BaPt3Ga5 (Cmcm) by r²SCAN → PDOS(E_F) of barium 5d orbitals per eV per atom of Ba 0.44, PDOS(E_F) of platinum 5d orbitals per eV per atom of Pt 0.24, PDOS(E_F) of gallium 4s orbitals per eV per atom of Ga 0.059, PDOS(E_F) of gallium 4p orbitals per eV per atom of Ga 0.32
FeLi₆H₈ (Fm3̄m) by r²SCAN → energy above the convex hull 21 meV atom⁻¹, E_coh per atom 2.59 eV per atom, D_calc 1.48 g/cm^3
Zn₅Mg₇Y (Imm2) by r²SCAN → ρλ product along the least favorable axis 24.1 ×10⁻¹⁶ Ω m²
PdBi₂O₄ (Pbca) by r²SCAN → mean Bi Bader volume 19.6 Å³, mean Pd Bader volume 17.1 Å³, mean O Bader volume 12.4 Å³